Crystal; Symmetry; Case; Theory; Magnetic moment of Cd [μB]
nickel; Fm-3m, no. 225; cadmium as a solute on the (111) face, stepped (557) surface, unreconstructed, close-packed {100}-faceted steps, 12.0 Å terraces, atomic Cd adsorbed at fcc terrace sites 7.3 Å apart parallel to the step; r2SCAN+rVV10 on rescaled PBEsol geometries; 0.0